Computed values

DFT-r2SCAN gives an O vacancy with added H and F near the a-SiO2/a-InGaZnO4 interface (6.4 Å into the amorphous InGaZnO4 from interface 1) (remark: one site in one model; this method missed its lab check) an O–H separation at charge state +2 of 1.001 Å, an O-H stretch harmonic vibrational frequency in the +2 charge state of 3001 cm⁻¹, an anharmonic O-H stretch vibration wavenumber, q = +2 of 2562 cm⁻¹, a harmonic vibrational frequency of the O-D stretch, charge +2 of 2184 cm⁻¹ and an anharmonic ν(O-D), q = +2 of 1961 cm⁻¹.